Crystal & Case & Method & Result \\
\hline
first intermediate in the aqueous oxidation of the Ge-Si bond of Ge(OSiH3)3-SiH3 (a cluster model of SiGe under its native oxide) by H2O2 & 3 further explicit waters, etchant at 1 mol/L, multistep oxidation; at this point: with the bond whole & ωB97M-V/SMD//B3LYP-D4 & Ge-Si Wiberg bond order (bond to the leaving group) 0.80; intrinsic atomic orbital charge on the central Ge 1.21 e; intrinsic atomic orbital charge on the leaving Si 0.63 e \\
second transition state in the aqueous oxidation of the Ge-Si bond of GeH2(OH)-SiH3 (a cluster model of SiGe) by H2O2 & 3 further explicit waters, etchant at 1 mol/L, multistep oxidation; at this point: Ge-O forms, Ge-Si breaks, O-O breaks and 2 H transfers & ωB97M-V/SMD//B3LYP-D4 & Ge-Si Wiberg bond order (bond to the leaving group) 0.43; intrinsic atomic orbital charge on the central Ge 0.39 e; intrinsic atomic orbital charge on the leaving Si 0.83 e; Ge-O Wiberg bond order (forming bond) 0.15 \\
second TS of F⁻-induced Ge–Si bond scission in aqueous Ge(SiH$_3$)$_2$(OH)-SiH$_3$ (a molecular model of SiGe) & 3 further explicit waters, etchant at 1 mol/L, associative path; at this point: Ge-Si breaks & ωB97M-V/SMD//B3LYP-D4 & Ge-Si Wiberg bond order (bond to the leaving group) 0.22; intrinsic atomic orbital charge on the central Ge 0.81 e; intrinsic atomic orbital charge on the leaving Si -0.22 e \\
the first intermediate in the aqueous cleavage of the Ge-Si bond of Ge(SiH3)F2-SiH3 (a cluster model of SiGe) by HF2⁻ & 3 further explicit waters, etchant at 1 mol/L, associative path; at this point: adduct & ωB97M-V/SMD//B3LYP-D4 & Ge-Si Wiberg bond order (bond to the leaving group) 0.94; intrinsic atomic orbital charge on the central Ge 0.93 e; intrinsic atomic orbital charge on the leaving Si 0.41 e; Ge-O Wiberg bond order (new bond) 0.69 \\